Computed values

1. a-Al2O3 on a-InGa3Zn2O8, O vacancy with added 2 H (charge +2; 0.1 Å into the amorphous Al2O3 from the interface; nearest its centre are H at 0.6 Å, H at 1.4 Å and Al at 1.8 Å) in a stack: PBEsol on HSE06 geometries (remark: atoms' shifts narrowly missed their lab check; one small model of the interface; includes a wider rearrangement of the stack) defect-induced initial-state ΔE_B(Al 2p) for one atom at a distance of 3.3 Å from the defect center 0.22 eV, defect-induced initial-state ΔE_B(Zn 2p) for one atom at a distance of 3.4 Å from the defect center 0.78 eV, defect-induced initial-state O 1s binding-energy shift for one atom 3.6 Å from the defect center (lower-valued of 2 site types at that distance) 0.45 eV, initial-state O 1s core-electron binding energy shift (ΔCEBE) induced by the defect on one atom lying 3.6 Å from its centre, the higher in value of 2 classes at that radius 0.55 eV, defect-induced initial-state ΔE_B(Ga 2p) for one atom at a distance of 3.7 Å from the defect center 0.64 eV, defect-induced initial-state ΔE_B(Al 2p) for one atom at a distance of 3.9 Å from the defect center 0.60 eV
2. slab of Al0.25Ga0.75N with Si3N4-covered polar faces, Ga dangling bond (backed by three N) (charge +1; 1.1 Å into the Al0.25Ga0.75N from the interface at the metal face (0001) of Al0.25Ga0.75N; nearest its centre are Ga at 0.0 Å, N at 1.9 Å and N at 1.9 Å) in a stack: PBEsol on HSE06 geometries (remark: atoms' shifts narrowly missed their lab check; one small model of the interface) defect-induced initial-state ΔE_B(Al 2p) for one atom at a distance of 2.9 Å from the defect center 0.58 eV, defect-induced initial-state ΔE_B(Ga 2p) for one atom at a distance of 2.9 Å from the defect center 0.54 eV, defect-induced initial-state ΔE_B(Ga 2p) for one atom at a distance of 3.1 Å from the defect center 0.43 eV, defect-induced initial-state Ga 2p binding-energy shift for one atom 3.2 Å from the defect center (lower-valued of 2 site types at that distance) 0.38 eV, initial-state Ga 2p core-electron binding energy shift (ΔCEBE) induced by the defect on one atom lying 3.2 Å from its centre, the higher in value of 2 classes at that radius 0.45 eV, defect-induced initial-state ΔE_B(Al 2p) for one atom at a distance of 3.2 Å from the defect center 0.37 eV